First-principles data

Within DFT-PBEsol, an Al-on-Ga substitution (Al_Ga) in alpha-Ga2O3 [R-3c, #167] (neutral charge state) is found to have a d(Al–O) for the 3 closest O atoms of 1.89 Å, an Al–O bond-stretching stiffness for each of the 3 O atoms closest to Al of 4.7 eV/Å², a 4th to 6th shortest Al–O interatomic distance of 1.99 Å and a bond-stretching force constant k between Al and its 4th through 6th closest O atoms of 1.3 eV/Å².
Within DFT-HSE06, α-Al2O3 is found to have a d(Al–O) for the 3 closest O atoms of 1.85 Å, an Al–O bond-stretching stiffness for each of the 3 O atoms closest to Al of 6.4 eV/Å², a 4th to 6th shortest Al–O interatomic distance of 1.97 Å and a bond-stretching force constant k between Al and its 4th through 6th closest O atoms of 1.4 eV/Å².